First-principles data

## bare (110)-oriented molybdenum surface, surface Mo atom (bonded to 10 Mo, and to C of the adsorbate; level with the adsorbate-free surface's top heavy atom; one of 3 alike) beside intact adsorbed Mo(C6H6)2, at a coverage of 0.89/nm²
r²SCAN+rVV10 results
remark: partly dissociated, with a bond stretched by over 18%
smallest bonded Mo–Mo distance: 2.64 Å
max. Mo-Mo bond distance: 3.19 Å
Mo(surface)-C(adsorbate) bond distance: 2.46 Å